Simulation summary

formula; symmetry; system; method; formation energy from competing phases (GGA-PBE) [meV/atom]
K2CaY2Se5; R3m; compare: mixture; PBE against the same mixture; 39
TlHgF3; Pm-3m; compare: mixture; PBE against the same mixture; 34
Ti2B2C; R-3m; compare: mixture; PBE against the same mixture; 3